Compound, Theory, Remark, Result
single Al adatom at a square-microfacet (A-type) step on the Ru(0001) surface, transition-state theory on r²SCAN+rVV10 with PBEsol's prefactor, "this method missed its lab check on barriers; the slab's magnetism may be an artefact; the prefactor is assumed, and may be tenfold off", step-edge exchange rate per path for adatom descent at 25 °C 7400 s⁻¹; step-edge exchange rate per path for adatom descent at 100 °C 410000 s⁻¹; step-edge exchange rate per path for adatom descent at 250 °C 4.1e+07 s⁻¹; step-edge exchange rate per path for adatom descent at 400 °C 5.2e+08 s⁻¹
lone rhodium adatom at a B step on Rh(111) whose edge has cobalt in every second site, transition-state theory on PBEsol, "the same calculation in r2SCAN+rVV10 missed its lab check on barriers; the added element's arrangement is assumed; the prefactor is assumed, and may be tenfold off", step-edge exchange rate per path for adatom descent at 25 °C 3.2e+09 s⁻¹; step-edge exchange rate per path for adatom descent at 100 °C 1.2e+10 s⁻¹; step-edge exchange rate per path for adatom descent at 250 °C 5.4e+10 s⁻¹
lone copper adatom at a B step on Cu(111) whose edge has aluminum in every second site, transition-state theory on r²SCAN+rVV10, "this method missed its lab check on barriers; the added element's arrangement is assumed; the prefactor is assumed, and may be tenfold off", step-edge exchange rate per path for adatom descent at 25 °C 3.9e+10 s⁻¹; step-edge exchange rate per path for adatom descent at 100 °C 8.6e+10 s⁻¹
isolated Mo adatom at an Mg-alloyed close-packed step edge on Mo(110) (Mg in alternate edge sites), transition-state theory on RPBE with r²SCAN+rVV10's prefactor, "the same calculation in r2SCAN+rVV10 missed its lab check on barriers; the adatom is metastable, as it's lower once it enters or rearranges the surface; the added element's arrangement is assumed; the prefactor is assumed, and may be tenfold off", step-edge exchange rate per path for adatom descent at 25 °C 880 s⁻¹; step-edge exchange rate per path for adatom descent at 100 °C 66000 s⁻¹; step-edge exchange rate per path for adatom descent at 250 °C 9e+06 s⁻¹; step-edge exchange rate per path for adatom descent at 400 °C 1.4e+08 s⁻¹
lone iridium adatom at a B step on Ir(111) whose edge has aluminum in every second site, transition-state theory on RPBE with r²SCAN+rVV10's prefactor, "the same calculation in r2SCAN+rVV10 missed its lab check on barriers; the adatom is metastable, as it's lower once it enters or rearranges the surface; the added element's arrangement is assumed; the prefactor is assumed, and may be tenfold off", step-edge exchange rate per path for adatom descent at 25 °C 9.9e+08 s⁻¹; step-edge exchange rate per path for adatom descent at 100 °C 4.7e+09 s⁻¹; step-edge exchange rate per path for adatom descent at 250 °C 2.7e+10 s⁻¹; step-edge exchange rate per path for adatom descent at 400 °C 7.2e+10 s⁻¹
a single Al adatom at a B step (with a triangular microfacet) of Co(0001), transition-state theory on r²SCAN+rVV10 with RPBE's prefactor, "this method missed its lab check on barriers; the prefactor is assumed, and may be tenfold off; only a scale, as the barrier is under 3 kT", step-edge exchange rate per path for adatom descent at 250 °C 1.8e+11 s⁻¹; step-edge exchange rate per path for adatom descent at 400 °C 3.1e+11 s⁻¹
"Al/Al(111), single adatom at a B-type step", transition-state theory on r²SCAN+rVV10, "this method missed its lab check on barriers; the prefactor is assumed, and may be tenfold off; only a scale, as the barrier is under 3 kT", step-edge exchange rate per path for adatom descent at 25 °C 6.5e+11 s⁻¹; step-edge exchange rate per path for adatom descent at 100 °C 9.1e+11 s⁻¹; step-edge exchange rate per path for adatom descent at 250 °C 1.4e+12 s⁻¹; step-edge exchange rate per path for adatom descent at 400 °C 1.7e+12 s⁻¹
single Ru adatom at a square-microfacet (A-type) step on the Pt(111) surface, transition-state theory on RPBE with PBEsol's prefactor, "the same calculation in r2SCAN+rVV10 missed its lab check on barriers; the adatom is metastable, as it's lower once it enters or rearranges the surface; the prefactor is assumed, and may be tenfold off", step-edge exchange rate per path for adatom descent at 25 °C 7.9e+09 s⁻¹; step-edge exchange rate per path for adatom descent at 100 °C 2.6e+10 s⁻¹; step-edge exchange rate per path for adatom descent at 250 °C 1e+11 s⁻¹
lone tungsten adatom at a close-packed W(110) step, transition-state theory on RPBE with r²SCAN+rVV10's prefactor, "the same calculation in r2SCAN+rVV10 missed its lab check on barriers; the prefactor is assumed, and may be tenfold off", step-edge exchange rate per path for adatom descent at 25 °C 1.2e-09 s⁻¹; step-edge exchange rate per path for adatom descent at 100 °C 2.1e-05 s⁻¹; step-edge exchange rate per path for adatom descent at 250 °C 1.4 s⁻¹; step-edge exchange rate per path for adatom descent at 400 °C 690 s⁻¹
a single Co adatom at an A step (with a square microfacet) of Ni(111), transition-state theory on r²SCAN+rVV10 with RPBE's prefactor, "this method missed its lab check on barriers; the prefactor is assumed, and may be tenfold off", step-edge exchange rate per path for adatom descent at 25 °C 520000 s⁻¹; step-edge exchange rate per path for adatom descent at 100 °C 1.1e+07 s⁻¹; step-edge exchange rate per path for adatom descent at 250 °C 3.8e+08 s⁻¹; step-edge exchange rate per path for adatom descent at 400 °C 2.7e+09 s⁻¹